We ran r²SCAN+rVV10 on Ba$_{2}$ThS$_{4}$ in Pbam, No. 55 and found that its calculated smallest direct gap is 2.82 eV and its bandgap calculated with spin–orbit coupling (SOC) is 2.71 eV.